When palladium in an interstitial position (Pd_{i}) in D022 titanium trialuminide is calculated with r2SCAN (remark: with the framework broken), the binding energy of a single interstitial Pd atom is -0.49 eV.
We ran r2SCAN on palladium in an interstitial position (Pd_{i}) in ScTi2Al5 (space group No. 139) and found that its binding energy of a single interstitial Pd atom is 0.47 eV, its excess volume of the cell with one added Pd atom over the pristine cell is 20.0 Å3 and its change in total cell magnetisation on addition of one palladium atom is 3.16 μ_B.
When interstitial Pd in Ti5VC5 (space group C2/m) is calculated with r2SCAN, the binding energy of a single interstitial Pd atom is -3.52 eV, the excess volume of the cell with one added Pd atom over the pristine cell is 12.8 Å3 and the change in total cell magnetisation on addition of one palladium atom is 0.00 μ_B.
When interstitial Pd in Hg2CdTe2S (space group Cmc21) is calculated with r2SCAN+rVV10, the binding energy of a single interstitial Pd atom is -0.63 eV, the excess volume of the cell with one added Pd atom over the pristine cell is -2.7 Å3 and the change in total cell magnetisation on addition of one palladium atom is 0.00 μ_B.
When interstitial Pd in Y2HfN3 (space group Immm) is calculated with r2SCAN (remark: with the framework broken), the binding energy of a single interstitial Pd atom is -6.23 eV.